[LAK on r2SCAN geometries] amorphous InGaZnO4, In atom (bonded to 5 O; 2.66 Å from the defect) at interstitial H (charge +1; as a hydroxyl; nearest metals Ga at 2.3 Å, In at 2.7 Å, In at 2.8 Å, Ga at 2.8 Å and In at 3.0 Å) (remark: such values missed their lab check, which had only other elements; a learned potential made the glass): ¹¹⁵In quadrupolar coupling constant C_Q = -188 MHz